First-principles data

- adsorbed BF on Ir(100): r²SCAN+rVV10//rev-vdW-DF2 (remark: the same calculation in rev-vdW-DF2 missed its lab check) E_form (ref. BH3(g), HF(g), H2(g)) -3.91 eV
- H interstitial near the amorphous HfO2/amorphous In2O3 interface, 0.9 Å into the amorphous In2O3 from interface 1, bonded to 1 O at charge +1, bonded to 2 In at charge -1, Fermi level at the VBM of amorphous In2O3, against H2 molecules: HSE06 (remark: one site in one model; its depth differs with its charge; not checked against measurements) defect formation energy in charge state -1 3.90 eV
- PF adsorbate on NiAl(100), Al-terminated: r²SCAN+rVV10//rev-vdW-DF2 (remark: the same calculation in rev-vdW-DF2 missed its lab check; some starts fell apart, so it may be short-lived) E_form (ref. HF(g), PH3(g), H2(g)) -2.45 eV
- HCOO adsorbed on Mo(321) precovered with 10.8 F per nm², 1.11 nm² cell: optB88-vdW//rev-vdW-DF2 (remark: the same calculation in rev-vdW-DF2 missed its lab check on clean surfaces) E_form (ref. H2O(g), CH4(g), H2(g)) 0.87 eV, adsorption energy penalty vs. the clean surface (positive = weaker binding) 1.46 eV
- interstitial Si near the interface of HfO2/SiO2 on Si(001), 2.6 Å into the amorphous SiO2 from interface 1, the upper (001) face of Si against SiO2, bonded to 2 O at charge +2, bonded to 1 O + 2 Si at charge -2, Fermi level at the VBM of Si, against Si: r2SCAN (remark: one site in one model; includes a wider rearrangement of the stack; the defect moves or rebonds away from this site; not converged with the cell's size; not checked against measurements) defect formation energy in charge state -2 3.84 eV
- N_O near the a-HfO2/a-InGaZn4O7 interface, 0.8 Å into the amorphous InGaZn4O7 from interface 2, at a site bonded to 1 Hf + 1 In + 2 Zn, Fermi level at the VBM of amorphous InGaZn4O7, against N2 molecules and O2 molecules: r2SCAN (remark: one site in one model; not checked against measurements) defect formation energy in charge state 0 4.68 eV, defect formation energy in charge state -1 5.46 eV
- interstitial hydrogen near the interface between SiO2 and Si(110), 3.0 Å into the amorphous SiO2 from interface 2, bonded to 1 O at charge +1, bonded to 1 Si at charge -1, Fermi level at the VBM of Si, against H2 molecules: r2SCAN (remark: one site in one model; its rebonding leaves an atom further out short of a bond; the H stays a proton, with its electrons on the stack's own atoms; not checked against measurements) defect formation energy in charge state 0 1.81 eV
- amorphous indium tin zinc oxide (In:Sn:Zn = 1:1:1 in atomic ratio) with interstitial hydrogen, mean over sites, Fermi level at the conduction band minimum, against ½H2: r2SCAN (remark: a learned potential made the glass; not checked against measurements; some of its traps are shallow in r2SCAN, and may ionise in a larger cell) formation energy in charge state -1 1.00 eV
- CHOH on Rh(111) with 1.3 hfac nm⁻² preadsorbed, 1.57 nm² cell, hfac: hexafluoroacetylacetonate: rev-vdW-DF2 (remark: this method missed its lab check on clean surfaces) E_form (ref. CH4(g), H2O(g), H2(g)) 0.98 eV
- fluorine incorporated in place of oxygen in an amorphous oxide of In, Ga and Zn in the atomic ratio 2:3:1, at an O site originally bonded to Ga at 1.88 Å, Ga at 2.02 Å, Zn at 2.12 Å, In at 2.22 Å, Fermi level at the conduction band minimum, against ½F2 and ½O2: HISS (remark: a learned potential made the glass; not checked against measurements; one site in one model; includes a lasting rearrangement of the glass) formation energy in charge state +1 -0.73 eV
- CHCHCH adsorbed on Al/Cu-terminated η2-CuAl(001) (axes b < c < a): r²SCAN+rVV10//rev-vdW-DF2 (remark: the same calculation in rev-vdW-DF2 missed its lab check) formation energy (reference species: CH4(g), H2(g)) 3.64 eV
- adsorbed CH2CCHC(CH)O on Al/Ru-terminated RuAl(110): RPBE//rev-vdW-DF2 (remark: the same calculation in rev-vdW-DF2 missed its lab check) E_form (ref. CH4(g), H2O(g), H2(g)) 7.33 eV